Computed values

| Compound | Symmetry | System | Functional | Result |
|---|---|---|---|---|
| Sc₂RuNi(110) surface | P4/mmm | 6.7 Å thin film | DFT (LDA) | electronic density of states near the Fermi level (within about 0.2 eV) 0.907 states/eV per atom |
| HoIn₃(111) surface | Pm3̄m | 5.3 Å thin film | PBEsol+SOC | electronic density of states near the Fermi level (within about 0.2 eV) 1.326 states/eV per atom; largest single-site spin moment (m_max) 3.322 μB; largest absolute orbital contribution to an atom's magnetic moment 3.400 μB |
| V4Rh4Co | I4/mmm | (001) surface, 7.3 Å film | r2SCAN+rVV10 | electronic density of states near the Fermi level (within about 0.2 eV) 1.288 states/eV per atom |
| PtCu4Ga | P-3m1 | (10-10) surface, 10.8 Å film | DFT-PBEsol | electronic density of states near the Fermi level (within about 0.2 eV) 0.353 states/eV per atom |
| La₃Pt₂NiSn₃(101̄0) surface | P6̄2m | 19.7 Å thin film | BEEF-vdW | electronic density of states near the Fermi level (within about 0.2 eV) 0.465 states/eV per atom |
| Zr₃Au₂Zn₄ | - | (001) thin film, approximately 14 Å in thickness, {10-11}-oriented in the parent hexagonal frame, copper in place of the outermost zinc | DFT-HSE06 | electronic density of states near the Fermi level (within about 0.2 eV) 0.494 states/eV per atom |
| Zr₅RuFe₄ | P4/mmm | - | DFT-r2SCAN | electronic density of states near the Fermi level (within about 0.2 eV) 0.802 states/eV per atom; electron spin polarization in an energy window around EF -31.23 %; largest single-site spin moment (m_max) 2.057 μB |
| ScAl₂(101̄0) surface | P6₃/mmc | 13.8 Å thin film | MVS | electronic density of states near the Fermi level (within about 0.2 eV) 0.609 states/eV per atom |
| Mn₃Fe₂Co₂ | R3m | - | DFT-r2SCAN | electronic density of states near the Fermi level (within about 0.2 eV) 1.397 states/eV per atom |
| BaSrPtSi | R3m | (11-20) surface, 10.7 Å film | SOGGA | electronic density of states near the Fermi level (within about 0.2 eV) 0.839 states/eV per atom |
| Fe₂Ni | Cmcm | - | DFT-PBEsol | electronic density of states near the Fermi level (within about 0.2 eV) 0.897 states/eV per atom; electron spin polarization in an energy window around EF -14.27 %; largest single-site spin moment (m_max) 2.439 μB |
| Hf₂Ni₂Zn₃(100) surface | C2/m | 8.2 Å thin film | DFT-r2SCAN | electronic density of states near the Fermi level (within about 0.2 eV) 0.698 states/eV per atom |